SiO₂(101) (α-cristobalite, 4.9 single silanols/nm²), band of the Si-O stretch of OH bonded to Si (mixed with the bend of OH bonded to Si; motion of the slab's own bonds; 5 modes per cell) at the reacting site before the step O-H* + SiH2I2 → O-SiH2I* + HI, cell covering 1.6 square nanometres by rev-vdW-DF2 (remark: such values missed their lab check in r2SCAN+rVV10) → harmonic vibrational frequency (intensity-weighted average) 894 cm-1
a-InGaZnO₄ surface at a coverage of 6.9 OH/nm², band of the bend of OH bonded to two Zn (the lower in wavenumber of 2 such; one mode per cell) at the reacting site after the step O-H* + Si(OEt)4 → O-Si(OEt)3* + EtOH, cell covering 1.2 square nanometres by GGA-PBEsol (remark: such values missed their lab check in r2SCAN+rVV10; one small patch, and a learned potential made the glass; the product may have lower forms) → band position (harmonic approximation) 867 cm-1
(001) facet of monoclinic HfO₂ hydroxylated to 7.6 bridging OH sites per nm², band of the Hf-O stretch of O bonded to three Hf (mixed with the antisymmetric Hf-O stretch of OH bonded to two Hf; antisymmetric Hf-O stretch of O bonded to three Hf; the higher in wavenumber of 2 such; one mode per cell) at the reacting site after the step O-H* + O-HfCl3* → (O)2HfCl2* + HCl (earlier: HfCl4 binds at O-H and loses Cl as HCl; one surface proton had also moved), cell covering 1.1 square nanometres by rev-vdW-DF2 (remark: such values missed their lab check in r2SCAN+rVV10; the product may have lower forms; less sure, as it couples to atoms that were held) → band position (harmonic approximation) 437 cm-1
H-saturated Si(100)-2×1 (two H per dimer, one on each Si), band of the N-C stretch of CH2 bonded to C and N (mixed with the rock of CH3 bonded to C; the higher in wavenumber of 2 such; one mode per cell) at the reacting site after the step Si-H* + Hf(NEt2)4 → Si-Hf(NEt2)3* + HNEt2, cell covering 1.2 square nanometres by rev-vdW-DF2 (remark: the product may have lower forms) → band position (harmonic approximation) 1182 cm-1